Calculated properties

With GGA-PBEsol, we obtain for Pt2CuAg (No. 166) an electrical resistivity at 300 K of 3.7 μΩ cm. Calculations on Zr3Re3Si2P (No. 189) with r²SCAN yield an electrical resistivity at 300 K of 37.1 μΩ cm. Calculations on Nb6AlTe (No. 200) with r²SCAN yield an electrical resistivity at 300 K of 189.0 μΩ cm. With r²SCAN, we obtain for Mg3In2N (No. 164) an electrical resistivity at 300 K of 19.8 μΩ cm. With r²SCAN, we obtain for CaIr2Ge2 (No. 139) an electrical resistivity at 300 K of 15.5 μΩ cm. Calculations on BaTl2 (No. 194) with r²SCAN yield an electrical resistivity at 300 K of 42.3 μΩ cm. Calculations on Li2CdAl (No. 216) with GGA-PBEsol yield an electrical resistivity at 300 K of 6.6 μΩ cm. With r²SCAN, we obtain for LiHo2Ni2B6 (No. 65) an electrical resistivity at 300 K of 27.5 μΩ cm. With r²SCAN, we obtain for SrPd2Ag3 (No. 191) an electrical resistivity at 300 K of 6.9 μΩ cm. With r²SCAN, we obtain for Li2AgAu (No. 225) an electrical resistivity at 300 K of 8.2 μΩ cm. Calculations on Pd2AuIn (No. 139) with GGA-PBEsol yield an electrical resistivity at 300 K of 4.0 μΩ cm. Calculations on CaPdAl (No. 63) with r²SCAN yield an electrical resistivity at 300 K of 15.1 μΩ cm. With r²SCAN, we obtain for CaVB4 (No. 191) an electrical resistivity at 300 K of 22.0 μΩ cm. Calculations on CaCo2B2 (No. 139) with r²SCAN yield an electrical resistivity at 300 K of 23.5 μΩ cm. Calculations on BaCu2 (No. 191) with r²SCAN yield an electrical resistivity at 300 K of 17.0 μΩ cm. Calculations on YAl2C2 (P-3m1) with r²SCAN yield an electrical resistivity at 300 K of 16.6 μΩ cm. With GGA-PBEsol, we obtain for Ti4InC3 (No. 166) an electrical resistivity at 300 K of 16.5 μΩ cm. Calculations on LaAgAl4Ge2 (No. 166) with GGA-PBEsol yield an electrical resistivity at 300 K of 19.3 μΩ cm. With GGA-PBEsol, we obtain for KAlSn (P4/nmm) an electrical resistivity at 300 K of 51.8 μΩ cm. Calculations on KThPt2Sb2 (No. 164) with r²SCAN yield an electrical resistivity at 300 K of 45.6 μΩ cm. With GGA-PBEsol, we obtain for Li2RhF (No. 166) an electrical resistivity at 300 K of 14.2 μΩ cm. Calculations on CaTc2P2 (No. 139) with GGA-PBEsol yield an electrical resistivity at 300 K of 19.8 μΩ cm. With r²SCAN, we obtain for LiBaAuBiAs (P4/nmm) an electrical resistivity at 300 K of 39.3 μΩ cm. Calculations on LiPt3Sn2 (No. 191) with GGA-PBEsol yield an electrical resistivity at 300 K of 8.5 μΩ cm. Calculations on TiNbB4 (No. 191) with GGA-PBEsol yield an electrical resistivity at 300 K of 5.3 μΩ cm. With GGA-PBEsol, we obtain for LiMgPd2 (No. 225) an electrical resistivity at 300 K of 3.1 μΩ cm. With r²SCAN, we obtain for PdHg2 (P4/mmm) an electrical resistivity at 300 K of 17.3 μΩ cm. With GGA-PBEsol, we obtain for LaAlSi2 (P-3m1) an electrical resistivity at 300 K of 26.0 μΩ cm. Calculations on ThTcSi (No. 129) with GGA-PBEsol yield an electrical resistivity at 300 K of 43.7 μΩ cm. Calculations on KPd2As2 (C2/m) with r²SCAN yield an electrical resistivity at 300 K of 47.4 μΩ cm. Calculations on Ca2Ni2GaC (No. 71) with r²SCAN yield an electrical resistivity at 300 K of 12.2 μΩ cm. With r²SCAN, we obtain for ordered Ta0.5Nb0.5C (No. 194) an electrical resistivity at 300 K of 43.4 μΩ cm.